DFT results

crystal, symmetry, case, theory, remark, result
bare Ru(0001), -, "C atom (in CH3; bonded to 3 H, and to 3 Ru of the surface) of reacted SiMe3(OEt) (split into C4H11OSi (on Ru) and CH3 (on Ru)), coverage 0.99 per nm²", r2SCAN on r2SCAN+rVV10 geometries, other products may be lower, "ground-state Bader charge of C -0.42 e; Bader atomic charge q(C) in the core-hole final state, hole charge counted -1.22 e; increase in the adsorbate's Bader electron population with the core hole (an overestimate of the charge transfer) 0.74"
amorphous SiO2 with 4.1 OH per nm², -, "C atom (in a molecule with no bond to the surface; bonded to 3 C and Hf; one of 2 alike) of intact adsorbed Hf(MeCp)2Me(OMe), coverage 0.69 per nm²", r2SCAN on r2SCAN+rVV10 geometries, "one small patch, and a learned potential made the glass; the surface is metastable, as it has a lower form", "ground-state Bader charge of C -0.11 e; Bader atomic charge q(C) in the core-hole final state, hole charge counted -1.26 e; increase in the adsorbate's Bader electron population with the core hole (an overestimate of the charge transfer) 0.05; CLS_max − CLS_min for C 1s over like atoms (initial state) 0.06 eV"
"bare Si(100), with buckled dimers (p(2×2))", -, "C atom (in CH3; bonded to 3 H, and to Si of the surface) of reacted SiMe3(OMe) (split into C3H9OSi (on Si) and CH3 (on Si)), coverage 0.85 per nm²", r2SCAN on r2SCAN+rVV10 geometries, other products may be lower, "ground-state Bader charge of C -0.67 e; Bader atomic charge q(C) in the core-hole final state, hole charge counted -1.43 e; increase in the adsorbate's Bader electron population with the core hole (an overestimate of the charge transfer) 0.27"
clean Mo(110), -, "C atom (bonded to 3 H and C, and to Mo of the surface) of intact adsorbed acetylacetone (enol), areal coverage of 0.89 per square nanometer", r2SCAN on r2SCAN+rVV10 geometries, -, "ground-state Bader charge of C -0.06 e; Bader atomic charge q(C) in the core-hole final state, hole charge counted -1.14 e; increase in the adsorbate's Bader electron population with the core hole (an overestimate of the charge transfer) 0.64"
bare monoclinic ZrO2(-111), -, "C atom (bonded to 3 H and C; one of 4 alike) of intact adsorbed Hf(NEtMe)4, coverage 0.75 per nm²", r2SCAN on r2SCAN+rVV10 geometries, -, "ground-state Bader charge of C 0.02 e; Bader atomic charge q(C) in the core-hole final state, hole charge counted -1.09 e; increase in the adsorbate's Bader electron population with the core hole (an overestimate of the charge transfer) 0.15; CLS_max − CLS_min for C 1s over like atoms (initial state) 0.22 eV"
"OH-terminated m-HfO2(-111) (terminal OH: 2.3 nm⁻², bridging OH: 2.3 nm⁻²)", -, "C atom (in C8H20HfN2; bonded to 3 H and C; one of 4 alike) of the adsorbed product of the step O-H* + O-Hf(NEt2)3* → (O)2Hf(NEt2)2* + HNEt2 (earlier: Hf(NEt2)4 binds at O-H and loses NEt2 as HNEt2), areal coverage of 0.76 per square nanometer", r2SCAN on r2SCAN+rVV10 geometries, the product may have lower forms, "ground-state Bader charge of C 0.01 e; Bader atomic charge q(C) in the core-hole final state, hole charge counted -1.09 e; increase in the adsorbate's Bader electron population with the core hole (an overestimate of the charge transfer) 0.15; CLS_max − CLS_min for C 1s over like atoms (initial state) 0.53 eV"
clean Cu(111), -, "C atom (in CH3Cl2Si; bonded to 3 H and Si) of reacted SiMeCl3 (split into CH3Cl2Si (on Cu) and Cl (on Cu)), areal coverage of 1.14 per square nanometer", r2SCAN on r2SCAN+rVV10 geometries, other products may be lower, "ground-state Bader charge of C -0.78 e; Bader atomic charge q(C) in the core-hole final state, hole charge counted -1.42 e; increase in the adsorbate's Bader electron population with the core hole (an overestimate of the charge transfer) 0.61"
bare a-InGaZnO4, -, "C atom (bonded to H, 2 C and Hf; one of 5 alike) of intact adsorbed HfCp(NMe2)3, areal coverage of 0.86 per square nanometer", r2SCAN on r2SCAN+rVV10 geometries, "one small patch, and a learned potential made the glass", "ground-state Bader charge of C -0.23 e; Bader atomic charge q(C) in the core-hole final state, hole charge counted -1.26 e; increase in the adsorbate's Bader electron population with the core hole (an overestimate of the charge transfer) 0.15"
bare Ir(111), -, "C atom (in C9H15Pt; bonded to 3 C and Pt) of the adsorbed product of the step Pt(MeCp)Me3 → C9H15Pt* + H* (Pt(MeCp)Me3 dissociates at a C-H bond of the ring's methyl), coverage 0.98 per nm²", r2SCAN on r2SCAN+rVV10 geometries, the product may have lower forms, "ground-state Bader charge of C -0.16 e; Bader atomic charge q(C) in the core-hole final state, hole charge counted -1.16 e; increase in the adsorbate's Bader electron population with the core hole (an overestimate of the charge transfer) 0.80"
bare RuAl (110) substrate, -, "C atom (in C5H5Mg; bonded to H, 2 C and Mg; one of 5 alike) of reacted MgCp2 (split into C5H5Mg (on Al and Ru) and C5H5 (on Ru)), areal coverage of 1.00 per square nanometer", r2SCAN on r2SCAN+rVV10 geometries, other products may be lower, ground-state Bader charge of C -0.24 e; CLS_max − CLS_min for C 1s over like atoms (initial state) 0.07 eV
clean W(110), -, "C atom (in C2H6Al; bonded to 3 H and Al) of reacted AlMe2Cl (split into C2H6Al (on W) and Cl (on W)), areal coverage of 0.88 per square nanometer", r2SCAN on r2SCAN+rVV10 geometries, other products may be lower, "ground-state Bader charge of C -0.78 e; Bader atomic charge q(C) in the core-hole final state, hole charge counted -1.35 e; increase in the adsorbate's Bader electron population with the core hole (an overestimate of the charge transfer) 0.74"
4H-SiC, P63mc, "interstitial H next to interstitial N, 4H polytype, charge 0, on the C site with 4 Si at 1.88 to 1.90 Å", r2SCAN meta-GGA, -, Bader atomic charge at a single C site (distance to defect centre: 0.8 Å) -0.90 e; Bader atomic charge at a single Si site (distance to defect centre: 1.6 Å) 2.83 e; average net Bader charge of 2 silicon atoms at a distance of 2.2 Å from the defect centre 2.75 e; average net Bader charge of 2 carbon atoms at a distance of 2.5 Å from the defect centre -2.72 e; Bader atomic charge at a single Si site (distance to defect centre: 2.6 Å) 2.84 e; average net Bader charge of 2 carbon atoms at a distance of 3.0 Å from the defect centre -2.73 e
β-Si3N4(0001) with 6.0 NH2 and 6.0 NH per nm², -, "C atom (bonded to 3 H and Ga; one of 3 alike) of intact adsorbed GaMe3, coverage 0.67 per nm²", r2SCAN on r2SCAN+rVV10 geometries, -, "ground-state Bader charge of C -0.38 e; Bader atomic charge q(C) in the core-hole final state, hole charge counted -1.20 e; increase in the adsorbate's Bader electron population with the core hole (an overestimate of the charge transfer) 0.10; CLS_max − CLS_min for C 1s over like atoms (initial state) 0.16 eV"
"TiSi2(001) (Strukturbericht C54, clean surface)", -, "C atom (bonded to O and W; C-O 1.15 Å, C-W 2.01 Å; one of 2 alike) of intact adsorbed W(CO)6, areal coverage of 0.64 per square nanometer", r2SCAN on r2SCAN+rVV10 geometries, "the thin slab distorts; the surface is metastable, as it has a lower form; at best metastable, as a reacted form is lower", "ground-state Bader charge of C 0.85 e; Bader atomic charge q(C) in the core-hole final state, hole charge counted 0.21 e; increase in the adsorbate's Bader electron population with the core hole (an overestimate of the charge transfer) 0.82; CLS_max − CLS_min for C 1s over like atoms (initial state) 0.06 eV"
gaseous isopropoxodimethylgallium (GaMe2(OiPr)), -, "C atom (bonded to H, O and 2 C), isolated-molecule calculation", r2SCAN on r2SCAN+rVV10 geometries, -, "ground-state Bader charge of C 0.56 e; Bader atomic charge q(C) in the core-hole final state, hole charge counted -0.55 e"
"NiSi(010) (clean surface, Pnma indexing, b = shortest axis)", -, "C atom (bonded to H, 2 C and Mg; one of 5 alike) of intact adsorbed MgCp2, areal coverage of 0.89 per square nanometer", r2SCAN on r2SCAN+rVV10 geometries, "the thin slab distorts; the surface is metastable, as it has a lower form; partly dissociated, with a bond stretched by over 18%; at best metastable, as a reacted form is lower; a charge-transfer final state, so the main line may lie higher", "Bader atomic charge q(C) in the core-hole final state, hole charge counted -1.30 e; increase in the adsorbate's Bader electron population with the core hole (an overestimate of the charge transfer) 0.50"
amorphous Al2O3 surface at a coverage of 7.2 OH per nm², -, "C atom (bonded to 3 H and Ga; one of 3 alike) of intact adsorbed GaMe3, areal coverage of 0.90 per square nanometer", r2SCAN on r2SCAN+rVV10 geometries, "one small patch, and a learned potential made the glass; the surface is metastable, as it has a lower form; a bond of the surface opens", "ground-state Bader charge of C -0.41 e; Bader atomic charge q(C) in the core-hole final state, hole charge counted -1.21 e; increase in the adsorbate's Bader electron population with the core hole (an overestimate of the charge transfer) 0.09; CLS_max − CLS_min for C 1s over like atoms (initial state) 0.29 eV"